Simulation summary

Q: What does r2SCAN give for a freestanding 0.92 nm (111) film of titanium aluminide [P4/mmm, #123] (4 atomic monolayers, 4-atom cell indexing) (remark: magnetic here, unlike the bulk, perhaps spuriously; functionals differ widely on its moments)?
A: The N(EF) is 0.613 states/(eV atom).

Task: estimate the r2SCAN result for fluorine interstitial defect in a-In-Zn-O, In/Zn = 2/1 (fluoride site in the -1 state, cation–F distances 2.10 Å (In), 2.22 Å (Zn), 2.47 Å (In), EF at the CB edge, vs. ½F2) (remark: a learned potential made the glass; not checked against measurements; one site in one model; includes a lasting rearrangement of the glass).
Answer: defect formation energy, q = -1 -2.88 eV

Q: What does DD-RSH-CAM give for Al_Mo in 3R-molybdenum(IV) sulfide (remark: a charge may not be stable; this method missed its lab check)?
A: The E(−2/−3) - E_VBM is 1.20 eV and the E_CBM - E(−2/−3) is 0.19 eV.

Q: What does r2SCAN+rVV10 give for ZrO2 with molybdenum on 6.25% of its cation sites and charge-compensating vacancies on 3.12% of its cation sites, in the polar orthorhombic Pca2_1 phase (stress-free, single Zr29Mo2O64 special quasirandom structure, lowest-barrier path found without constraints for polarization reversal in 32 formula units) (remark: not checked against measurements)?
A: The ferroelectric switching barrier is 21.7 meV per formula unit.

Q: What does r2SCAN give for Zr_Al in B2 ruthenium aluminide (remark: not checked against measurements)?
A: The Ω_rel is 8.6 Å³, the dE_f/dε for biaxial strain in the (001) plane, tension positive is -127 meV/% and the strain derivative of the defect formation energy under uniaxial tension along [100] is -43 meV/%.

Task: estimate the CCSD(T)//ωB97X-D3(BJ) result for the YCl2⁺ + SiH3⁻ channel in the electron-impact ion-pair dissociation of gas-phase Y(SiH3)Cl2 (remark: not checked against measurements).
Answer: reaction threshold energy from thermochemistry at 0 K 7.74 eV

Q: What does PBEsol give for a random distribution of silicon vacancies in molybdenum disilicide [I4/mmm, #139] (concentration 5% on the silicon sublattice, 3.2 per 100 sites overall)?
A: The calculated density is 6.28 g/cc and the ΔV/V0 vs. the defect-free crystal with equal site count (uncertainty ≥ 0.5 percentage points) is -0.7 %.

Q: What does transition-state theory on optB88-vdW//r2SCAN+rVV10 give for the reaction O-H* + Hf(NMe2)4 → O-Hf(NMe2)3* + HNMe2 (Hf(NMe2)4 = tetrakis(dimethylamido)hafnium) at a full inhibitor layer of hexanethiol (bound by HexSH + OH* → C6H13S* + H2O; 4.2 per nm²) on amorphous HfO2 with 6.7×10¹⁴ OH/cm² (surface cell area 1.19 nm², p = 10 Pa) (remark: not checked against measurements; a higher saddle may lie on the way; from a constrained structure, not a true saddle; one patch of a glass that a learned potential made; the top may be a constrained point on the way into the layer; with estimated vibrations)?
A: The common logarithm of the net per-site reaction rate in s⁻¹ at 150 °C, competition from other reactions ignored is -33.6, the common logarithm of the net per-site reaction rate in s⁻¹ at 250 °C, competition from other reactions ignored is -28.7 and the common logarithm of the net per-site reaction rate in s⁻¹ at 350 °C, competition from other reactions ignored is -25.4.

Task: estimate the HSE06 on r2SCAN+rVV10 geometries result for rock-salt-structured MgO with Mg-site Be substitution (5 in 16 f.u.) (relaxed to zero stress, lowest-energy configuration sampled) (remark: not checked against measurements; the rock-salt cell is probably only metastable).
Answer: E − [0.687 E(rs-MgO) + 0.313 E(wz-BeO)] 316.2 meV per formula unit

Task: estimate the ωB97M-V without VV10//ωB97X-D3(BJ) result for gaseous PHMe (name: hydrido(methyl)phosphorus) (remark: not checked against measurements).
Answer: average static electronic dipole polarizability 6.28 Å³

Task: estimate the PBE0-D3(BJ)//ωB97X-D3(BJ) result for gaseous SiF3Cl (name: chlorotrifluorosilane) (remark: not checked against measurements).
Answer: negative-ion vertical detachment energy 2.75 eV

Q: What does optB88-vdW//r2SCAN+rVV10 give for the reaction [CH3S]* + Ru(EtCp)2 → EtCp* + [CH3S]Ru(EtCp) (Ru(EtCp)2 = bis(ethylcyclopentadienyl)ruthenium) at a full inhibitor layer of methanethiol (bound by MeSH → CH3S* + ½ H2; 6.1 per nm²), less one molecule per cell, on clean Cu(111) surface (in-plane cell area 1.48 nm²) (remark: not checked against measurements; a lower path may exist; from a constrained structure, not a true saddle; the products lie above the transition state)?
A: The TS energy relative to separated reactants is 1.79 eV.

Task: estimate the HSE06-D3(BJ)//r2SCAN+rVV10 result for the reaction Mg* + 2 HCl(g) + PMe3(g) → Mg vacancy holding 2 H + MgCl2(PMe3)(g) at a top Mg atom (originally bonded to 5 O) on MgO (100) surface, no adsorbates (1.41 nm² slab cell) (remark: not checked against measurements).
Answer: net reaction energy per atom removed 0.06 eV

Task: estimate the B3LYP-D4/C-PCM result for the third intermediate in the aqueous cleavage of the Si-O bond of Si(OSi(OH)3)(OH)2-OSi(OH)3 (a cluster model of SiO2) by HF with H3O⁺ (3 further explicit waters, etchant at 1 mol/L, its parts already together, associative path; at this point: adduct).
Answer: r(Si–O_leaving) 2.011 angstrom, new Si–F bond length 1.667 angstrom and ∠(new ligand–central atom–leaving group) 176 degrees

Q: What does RPBE//rev-vdW-DF2 give for the CH-covered Si-terminated C49-TiSi2(021) surface (cell axes a < c < b) (slab cell with a surface area of 1.36 nm²) (remark: not checked against measurements; the surface itself rearranges)?
A: The average formation energy per adsorbate with respect to CH4 and H2 gases, 9.6 adsorbates/nm² is 1.80 eV, the average formation energy per adsorbate with respect to CH4 and H2 gases, 11.1 adsorbates/nm² is 1.88 eV and the average formation energy per adsorbate with respect to CH4 and H2 gases, 11.8 adsorbates/nm² is 1.98 eV.

Task: estimate the r2SCAN-D4//ωB97X-D3(BJ) result for the gas-phase dissociative ionization e⁻ + AlMe(NEt2) → AlMe + NEt2⁺ (rearranged) + 2 e⁻ (remark: not checked against measurements).
Answer: reaction threshold energy from thermochemistry at 0 K 7.70 eV

Q: What does transition-state theory on rev-vdW-DF2//r2SCAN+rVV10 give for tris(tert-butoxy)(hydroxy)silane adsorbed on bare Ru(0001) (1.01 nm² cell) (remark: this method missed its lab check on desorption; crowded by its periodic images)?
A: The Ea(molecular desorption, 250 °C) in the Arrhenius rate law is 1.35 eV, the decadic logarithm of the molecular desorption rate constant in s⁻¹ at 150 °C is 2.1, the decadic logarithm of the molecular desorption rate constant in s⁻¹ at 250 °C is 5.3, the decadic logarithm of the molecular desorption rate constant in s⁻¹ at 350 °C is 7.3 and the decadic logarithm of the molecular desorption rate constant in s⁻¹ at 450 °C is 8.8.

Task: estimate the r2SCAN-D4//ωB97X-D3(BJ) result for dissociative electron ionisation of isolated SnCl2(NH2) (products: SnCl2, NH2⁺, 2 e⁻) (remark: not checked against measurements).
Answer: reaction threshold energy from thermochemistry at 0 K 12.39 eV

Task: estimate the r2SCAN result for a Ga atom (neighbours O at 1.83, 1.84 and 1.88 Å; nearest metal Ga at 3.16 Å; 1.89 Å from the defect) with the most spin in its sphere at an O vacancy (charge +1; the missing O was bonded to 2 In, 1 Ga and 1 Zn; nearest metals Ga at 1.9 Å, In at 2.4 Å, In at 2.5 Å, Zn at 2.5 Å and In at 3.6 Å) in a-In–Ga–Zn–O with cation ratio In:Ga:Zn = 3:1:1 (remark: a learned potential made the glass; it may ionize in a larger cell; this form is never the stable one in HSE06).
Answer: s-channel spin population in the atom's projector augmented-wave sphere 0.076 electrons, atomic p spin population (PAW sphere) 0.071 electrons and d-orbital spin population in the atom's PAW sphere 0.007 electrons

Q: What does ωB97M-V/C-PCM//B3LYP-D4 give for the aqueous cleavage of the Si-O bond of Si(OH)3-OSi(OH)F2 (a cluster model of SiO2) by OH⁻ (3 further explicit waters, etchant at 1 mol/L, associative path) (remark: this method missed its lab check; the change with temperature is unreliable)?
A: The log₁₀(k_TST/s⁻¹) per bond (80 °C, [etchant] = 1 M) is 1.7.

Q: What does HSE06 ΔSCF on r2SCAN+rVV10 geometries give for a Si atom (in C3H9O3Si; bonded to 3 C, and to O of the surface) of the adsorbed product of the step O-SiMe3* + O3 → O-SiMe2(CH2-OOOH)* (earlier: SiMe3(NMe2) binds at O-H and loses NMe2 as HNMe2) on OH-terminated α-cristobalite SiO2(101) bearing 4.9 single Si–OH groups per square nanometer (areal coverage of 0.61 per square nanometer) (remark: its lab check passed, but had no case like this; the product may have lower forms)?
A: The binding energy Eb of the silicon 2p3/2 level with respect to the vacuum level of the surface without adsorbates (calibrated to one measured line) is 106.74 eV and the Si 2p3/2 CLS relative to the substrate component is -1.95 eV.

Q: What does RPA@r2SCAN on r2SCAN+rVV10 geometries give for layered-hexagonal ZnO with zero layer buckling imposed (coherent with the wurtzite (0001) plane under +3% biaxial strain) (remark: not checked against measurements)?
A: The energy relative to the wurtzite film is 128.4 meV per formula unit.

Q: What does HSE06 (partly with r2SCAN force constants) + T-matrix and Boltzmann transport give for B on C's site in C [Fd-3m] (charge -1, no free-carrier scattering, 1e20 defects/cm³) (remark: the same calculation in r2SCAN missed its lab check on dopants that give free carriers)?
A: The phonon thermal conductivity at 200 K is 4960 W/m-K, the phonon thermal conductivity at 400 K is 1570 W/m-K and the phonon thermal conductivity at 600 K is 1010 W/m-K.

Task: estimate the r2SCAN on HSE06 geometries result for a vacancy of Zr in monoclinic ZrO2 [P21/c] (charge -3, spin 1/2, about C1 symmetry, nucleus: Zr with 7 O at 2.04 to 2.29 Å, 2.06 Å from the atom with the most spin) (remark: this charge is never the stable one; the isotropic part is numerically unsure by about 3 MHz; the isotropic part lacks core polarization; in a test radical the isotropic part was over 25% off the all-electron value).
Answer: a_iso(⁹¹Zr) 9.95 MHz